| compound | case | method | remark | desorption energy of the volatile etch product [eV] |
|---|---|---|---|---|
| α-AlF3(01-12) at its fivefold site | reaction Al(CF3COO)3* → Al vacancy + Al(CF3COO)3(g) at a top Al atom (originally bonded to 5 F), 1.92 nm² cell | rev-vdW-DF2//r2SCAN+rVV10 | not checked against measurements; a state may be metastable | 4.46 |